First-principles data

compound & space group & case & experiment & theory & result \\
\hline
rock-salt PbTe & Fm-3m & - & static permittivity 428 (298 K) & r2SCAN+rVV10 & static dielectric constant κ 262.1 \\
BaIrGe3 & I4mm & - & - & r²SCAN & cell volume per atom 21.3 A^3/atom \\
CuTe2I & P21/c & - & - & r2SCAN+rVV10, averaged at 300 K & average hole effective mass 1.48 m₀ \\
SrAtF & P4/nmm & - & - & r2SCAN+rVV10 & ΔE_f -3.03 eV atom⁻¹ \\
Ba3BiBr3 & Pm-3m & - & - & r2SCAN+rVV10 & electron density-of-states effective mass 1.21 m₀; electron effective mass in the lightest direction 0.49 m₀; effective electron mass m_n* in the direction of largest mass 0.49 m₀; energy separation to the next conduction band at the CBM 0.00 eV; m*_DOS,h 0.81 m₀; hole effective mass in the lightest direction 0.37 m₀ \\
GaHCl2 & C2/c & - & - & r2SCAN+D4 & main component V_zz of the chlorine EFG tensor 17.52 10²¹ V/m²; η_Q(Cl) 0.16; ³⁵Cl NQR frequency 17.38 MHz; ³⁵Cl quadrupolar coupling constant C_Q 34.62 MHz \\
BaPtO2 & Cmcm & temperature: 300 & - & Boltzmann equation in PET-OMAD, on a structure that the potential relaxed and DFT didn't & wave-like tunneling fraction of κ_L at 300 K from the Boltzmann transport equation with a machine learning potential 3 %; relative weight of the four-phonon channel in the scattering of phonons that carry heat, from MLIP-based Boltzmann transport at 300 K 8 %; phonon mean-free-path at a normalised accumulated thermal conductivity of 0.5 at 300 K (Peierls–Boltzmann equation, ML interatomic potential) 13.0 nm \\
NaNbMoO6 & R3 & - & - & r²SCAN & signed distance to the hull of all other phases (positive above) 50 meV per atom \\
Sr2NiCu3Ga2 & R3m & - & - & r2SCAN+rVV10, from the Fermi surface & average plasma frequency 5.50 eV \\
RbInSe2 & I4/mcm & - & - & r2SCAN+rVV10 & mass per unit volume 4.97 g/cm^3; signed distance to the hull of all other phases (positive above) -58 meV per atom; cohesive energy per atom 3.32 eV atom⁻¹ \\
Cu3VTe2S2 & Cmm2 & - & - & r²SCAN & calculated energy band gap 0.69 eV \\
K2GaAs2 & Pnma & - & - & r2SCAN+rVV10 & mass per unit volume 3.36 g/cm^3; signed distance to the hull of all other phases (positive above) -12 meV per atom; cohesive energy per atom 2.82 eV atom⁻¹ \\